DFT results

| Crystal | Case | Theory | Remark | ⁷¹Ga quadrupole coupling constant (C_Q) [MHz] |
|---|---|---|---|---|
| amorphous InGaZnO4 generated with a cooling rate of 270 K/ps | Ga atom (bonded to 4 O at 1.82 to 1.88 Å), defect-free quenched configuration #8 | LAK on r2SCAN geometries | such values missed their lab check; a learned potential made the glass | 14.2 |